DFT results

1. K2TlAc3Se6 (space group P-3m1): DD-r²SCANH with spin-orbit coupling Eg^dir − Eg (DD-r2SCANH) 0.33 eV
2. Ti2Si3O10 (space group Fdd2, orthorhombic): DD-r²SCANH Eg^dir − Eg (DD-r2SCANH) 0.02 eV
3. Sc2Se2IBr (space group Pmm2): DD-r²SCANH with spin-orbit coupling Eg^dir − Eg (DD-r2SCANH) 0.08 eV
4. double perovskite BiNaCs2Cl6: DD-r²SCANH with spin-orbit coupling Eg^dir − Eg (DD-r2SCANH) 0.35 eV
5. Ba2NH (space group R-3m, rhombohedral): DD-r²SCANH with spin-orbit coupling Eg^dir − Eg (DD-r2SCANH) 0.28 eV
6. AcLiCs2Br6 (space group Fm-3m, cubic): DD-r²SCANH with spin-orbit coupling Eg^dir − Eg (DD-r2SCANH) 0.00 eV
7. Hg2BaF6 (space group I4/mmm, tetragonal): DD-r²SCANH with spin-orbit coupling Eg^dir − Eg (DD-r2SCANH) 0.00 eV
8. K2PtBr4 (space group P4/mmm): DD-r²SCANH with spin-orbit coupling Eg^dir − Eg (DD-r2SCANH) 0.00 eV